Calculated properties

FrAt2 in C2/m by r2SCAN+rVV10 → energy above hull 52 meV/atom, density 5.81 g/cm³, formation energy with spin-orbit coupling -0.928 eV/atom
RbAtCl4 in I4/mcm by r2SCAN+rVV10 → energy above hull 0.0 meV/atom, density 3.56 g/cm³, formation energy with spin-orbit coupling -1.205 eV/atom